harmonic transition-state theory on rev-vdW-DF2 run on the reaction HfCp2N* → HfCpN* + (Cp)* on Hf/N-terminated HfN(100) (remark: this method missed its lab check on barriers; an adsorbate's ring lies on the surface, and has nearly left its metal) finished: 200 °C forward rate constant, log10(k/s⁻¹) = 8.8, 300 °C forward rate constant, log10(k/s⁻¹) = 9.6, 400 °C forward rate constant, log10(k/s⁻¹) = 10.1
RPBE ΔSCF on r2SCAN+rVV10 geometries run on bare Pt(111) surface, N atom (in C6H18N3Si; bonded to 2 C and Si, and to Pt of the surface; one of 2 alike) of reacted SiH(NMe2)3 (split into C6H18N3Si (on Pt) and H (on Pt)), surface coverage 0.94 nm⁻² (remark: its lab check passed, but had no case like this; other products may be lower) finished: binding energy of the N 1s photoemission line (zero at the Fermi level, calibrated using one measured line) = 399.00 eV
r2SCAN+rVV10 with PBEsol's Born charges and ε∞ run on TiO₂:Sc (rutile, 2 Sc_Ti + 1 V_O in 24 f.u.), minimum-energy configuration among those tried, relaxed to σ = 0, SG P1, ideal rutile axes a ≤ b, one domain, 0 K, constant strain (remark: this method missed its lab check; the cell is polar, so this may be a frozen ferroelectric's response; undoped rutile TiO2 comes out much too soft) finished: Tr(ε_static)/3 = 233, a-axis static dielectric constant = 201, static permittivity ε_b = 189, static permittivity ε_c = 309
TASK run on single Ge vacancy in the near-interface region of HfO₂ on (001)-oriented Ge, 4-fold Ge-coordinated site in Ge, 4.7 Å away from interface 1, where the upper Ge(001) face meets HfO₂ (remark: one site in one model; the same calculation in HSE06 missed its lab check) finished: spacing of the (q/q−1) and (q+1/q) charge transition levels, U_eff = ε(q/q−1) − ε(q+1/q), at q = +1 = -0.26 eV
ωB97M-V/SMD//B3LYP-D4 run on aqueous-phase attack of the OH⁻ ion that cleaves the Si–N bond of Si(NH₂)₃-NH₂ (a cluster representing silicon nitride), etchant at 1 mol/L, no additional explicit waters, associative path (remark: this method missed its lab check; with so few waters the barrier may be far off; ωB97M-V's Si-N barriers are far below those from measured etch rates) finished: gas-phase electronic term ΔE‡_gas of the Gibbs energy of activation at 25 °C = -108.5 kJ/mol, continuum solvation contribution to the Gibbs energy of activation at 25 °C = 152.4 kJ/mol, ZPE part of the Gibbs barrier (25 °C) = 4.7 kJ/mol, thermal enthalpy part of the Gibbs energy barrier at 25 °C = -2.7 kJ/mol, entropic contribution (−TΔS‡) to the Gibbs free energy of activation at 25 °C = 32.6 kJ/mol
harmonic transition-state theory on r2SCAN+rVV10//rev-vdW-DF2 run on reaction Ti(N(CH3)2)3(Cp)* + H* → Ti(N(CH3)2)3* + CpH* on Si-terminated C54-TiSi2(111) precovered with 13.2 H per nm², 1.82 nm² of surface per periodic cell (remark: the same calculation in rev-vdW-DF2 missed its lab check on clean surfaces' barriers; the surface itself rearranges; the layer rearranges into a lower form than its reference; the layer has a lower arrangement that the search missed; the search may have missed a lower arrangement of the layer; may include a further rebuilding of the surface; the barrier may be too low, as DFT didn't follow the whole path; only an estimate, as no saddle converged; may be too fast, as any rise to the separated fragments isn't counted) finished: log10 of the site-normalized forward rate constant in s⁻¹ at unit coverages, 200 °C = -3.6, log10 of the site-normalized forward rate constant in s⁻¹ at unit coverages, 300 °C = -0.7, log10 of the site-normalized forward rate constant in s⁻¹ at unit coverages, 400 °C = 1.2
HSE06 ΔSCF on r2SCAN+rVV10 geometries run on OH-covered β-Ga₂O₃(010) (terminal hydroxyl density 5.8 nm⁻², bridging hydroxyl density 5.8 nm⁻²), O atom (in C4H10AlO; bonded to C and Al, and to Ga of the surface; accepting an H bond from O) of the adsorbed product of the step O-H* + AlMe2(OiPr) → O-AlMe(OiPr)* + CH4, surface coverage 0.73 nm⁻² (remark: its lab check passed, but had no case like this; the product may have lower forms) finished: BE(O 1s) relative to E_vac of the surface prior to adsorption (single-line experimental calibration) = 536.55 eV, ΔBE(O 1s) vs. the substrate peak = 0.80 eV
ωB97M-V/SMD//B3LYP-D4 run on aqueous reaction of HF with the Si model cluster SiH₃-SiH₃ that cleaves its Si–Si bond, with 1 more explicit water and 1 M etchant, direct path bypassing any adduct (remark: this method missed its lab check; a structure keeps a stray imaginary mode) finished: gas-phase electronic term ΔE‡_gas of the Gibbs energy of activation at 25 °C = 243.8 kJ/mol, continuum solvation contribution to the Gibbs energy of activation at 25 °C = -138.8 kJ/mol, ZPE part of the Gibbs barrier (25 °C) = 6.4 kJ/mol, thermal enthalpy part of the Gibbs energy barrier at 25 °C = 2.2 kJ/mol, entropic contribution (−TΔS‡) to the Gibbs free energy of activation at 25 °C = 32.7 kJ/mol
DFT (r2SCAN) run on TiAl (space group P4/mmm), free-standing 1.27 nm thick (110) film, indices of the four-atom cell, 9 atomic layers, both faces Al-terminated, 300 K, current along [1-10] (remark: not checked against measurements; a lower magnetic state may have been missed) finished: ballistic conductance divided by width (G_b/W) = 10.4 G₀/nm, specific ballistic conductance G_b/A = 0.634 ×10¹⁵ S/m², (G_bal/A)/(G_bal/A)_bulk = 0.754, conductivity ratio σ/σ_bulk assuming equal, constant relaxation times = 0.641
PBEsol (partly with r2SCAN force constants) + T-matrix run on baddeleyite-type HfO₂, Hf-site As (As(Hf)), charge state +1 (remark: not checked against measurements; the defect's scattering is probably a little low; a charged defect's resonance can depend on the cell's size; the host's anharmonic force constants fit less well than usual) finished: lowest resonant phonon-scattering frequency, sharp or broad, from the scattering phase shifts = 4.3 THz
RPBE ΔSCF on r2SCAN+rVV10 geometries run on bare Cu(111) surface, F atom (bonded to Ga) of intact adsorbed GaF3, surface coverage 1.14 nm⁻² (remark: its lab check passed, but had no case like this) finished: binding energy of the F 1s photoemission line (zero at the Fermi level, calibrated using one measured line) = 683.21 eV
PBEsol ΔSCF on r2SCAN+rVV10 geometries run on unterminated 4H-SiC(112̄0) surface, S atom (in SH; bonded to H, and to Si of the surface) of reacted H2S (split into SH (on Si) and H (on C)), surface coverage 0.93 nm⁻² (remark: its lab check passed, but had no case like this; other products may be lower) finished: BE(S 2p3/2) relative to E_vac of the surface prior to adsorption (single-line experimental calibration) = 167.17 eV
CCSD(T)//ωB97X-D3(BJ) run on Ta(SiH₃)F₄(g) dissociating to TaF₄(g) and SiH₃(g) (remark: not checked against measurements) finished: BDE(0 K) = 2.31 eV
LAK ΔSCF on r2SCAN geometries run on a-InGaZnO (In:Ga:Zn = 1:3:6), Zn atom (neighbours O at 1.86, 1.95 and 2.05 Å; H at 1.67 Å; nearest metal Zn at 2.72 Å; 1.67 Å from the defect) at interstitial H (charge -1; as H on metal; nearest metals Zn at 1.7 Å, Ga at 1.9 Å, Zn at 2.1 Å, Ga at 2.4 Å and Zn at 2.9 Å) (remark: not checked against measurements; a learned potential made the glass; usually not the lowest form at this charge; without the cell's charged background, about 0.2 eV higher per unit of positive charge) finished: ΔBE(Zn 2p) relative to the Zn mean in the defect-free film = -0.13 eV
rev-vdW-DF2 run on Ni adlayer on the Al-terminated NiAl(100) surface, 1.0 nm² of surface per periodic cell (remark: lies above a mixture of thinner and denser layers in rev-vdW-DF2) finished: work function at a coverage of 14.1 per nm² = 4.95 eV, mean atoms-in-molecules (Bader) net charge per adsorbate at 14.1 per square nanometre = -0.88 e, work function at a coverage of 16.1 per nm² = 4.96 eV, mean atoms-in-molecules (Bader) net charge per adsorbate at 16.1 per square nanometre = -0.74 e
r2SCAN on HSE06 geometries run on rutile (TiO₂), Ti-site Rh (Rh(Ti)), charge 0, spin 1/2, about C2h symmetry, nucleus: Rh with 6 O at 1.95 to 2.00 Å, part of the defect and with the most spin finished: atomic spin population (Voronoi partitioning) = 0.594 electrons
binary-encounter-Bethe (BEB) theory on Hartree-Fock orbitals with an ωB97M-V threshold run on gaseous BCl(NEtMe), name: chloro(ethylmethylamido)boron (remark: this method missed its lab check) finished: maximum total electron-impact ionization cross section = 14.8 Å²
hybrid DFT (HSE06) run on MgO, defect pair of Mg-site Ga and Mg-site Ga (Ga(Mg)–Ga(Mg)), charge -1, spin 1/2, about C2h symmetry, nucleus: Mg with 6 O at 2.07 to 2.12 Å, 4.23 Å from the atom with the most spin, mean of 2 alike (remark: this charge is never the stable one; the isotropic part lacks core polarization) finished: A_iso(²⁵Mg) = -2.48 MHz, axial component b of the ²⁵Mg hyperfine tensor (A_∥ = A_iso + 2b) = -0.19 MHz
ωB97M-V/SMD//B3LYP-D4 run on first transition state of Ga-As bond breaking in the aqueous etching of GaAs by HF (modeled with the Ga(OH)₂(H₂O)-AsH₂ cluster), 2 further explicit waters, etchant at 1 mol/L, a path on which the metal first binds the new group; at this point: Ga-F forms, Ga-O breaks and 2 H transfers finished: Wiberg bond index of the Ga–As bond to the leaving group = 0.96, q_IAO(central Ga) = 1.04 e, leaving-arsenic IAO charge = -0.12 e, Ga-F Wiberg bond order (forming bond) = 0.20
PBEsol ΔSCF on r2SCAN+rVV10 geometries run on bare zinc-blende ZnS(110), surface Zn atom (bonded to 3 S, and to N of the adsorbate; 0.2 Å below the adsorbate-free surface's top heavy atom) beside intact adsorbed aniline, surface coverage 0.82 nm⁻² (remark: its lab check passed, but had no case like this; its calibration, in a metal, may not carry over) finished: BE(Zn 2p3/2) relative to E_vac of the surface prior to adsorption (single-line experimental calibration) = 1027.03 eV
r2SCAN+rVV10 run on tetragonal (P42/nmc) Hf0.5Zr0.5O2 with Tb on 18.8% of the cation sites and compensating vacancies on 4.69% of the O sites, stress-free, one quasi-random Hf13Zr13Tb6O61 cell (remark: the tetragonal cell is distorted, and is tetragonal only on average; nearer to cubic than to tetragonal) finished: ρ = 8.296 g/cm^3, effective polar-mode frequency = 252 cm⁻¹
LAK on r2SCAN geometries run on a-InGaZnO (In:Ga:Zn = 3:2:1), O atom (bonded to 3 In and 1 Zn; 3.88 Å from the defect) at an O vacancy (charge +2; the missing O was bonded to 1 In, 2 Ga and 1 Zn; nearest metals Zn at 2.4 Å, Ga at 2.5 Å, In at 2.8 Å, Ga at 2.9 Å and Ga at 3.5 Å) (remark: such values missed their lab check; a learned potential made the glass) finished: electric quadrupole coupling constant C_Q of the O-17 nucleus = -2.20 MHz
rev-vdW-DF2 run on NH₂NH adsorbed on the (101̄5) surface of ruthenium precovered with 2.2 tmm per nm², 1.35 nm² cell, tmm: trimethylenemethane (remark: the layer rearranges into a lower form than its reference; the search may have missed a lower arrangement of the layer) finished: q_ads (Bader) = -0.32 e, work function change upon adsorption, ΔΦ = -0.48 eV, highest-frequency harmonic mode of the adsorbate = 3351 cm⁻¹
transition-state theory on PBEsol run on single W adatom on the Mo(110) surface whose outermost layer is one-quarter Cr (remark: not checked against measurements; the added element's arrangement is assumed; the prefactor is assumed, and may be tenfold off) finished: single-path rate of place exchange between adatom and surface atom at 25 °C = 4.4e-16 s⁻¹, single-path rate of place exchange between adatom and surface atom at 100 °C = 1.5e-10 s⁻¹, single-path rate of place exchange between adatom and surface atom at 250 °C = 0.00032 s⁻¹, single-path rate of place exchange between adatom and surface atom at 400 °C = 1.0 s⁻¹